First-principles data

Cd₃S₂Te (space group P3m1, No. 156), neutral Cd vacancy (V_{Cd}) (next to 4 S), 24-atom cell, chemical potentials of the pure elements; DFT (LDA) (remark: doubtful: it includes the strain energy of another functional's geometry); defect formation energy 3.3 eV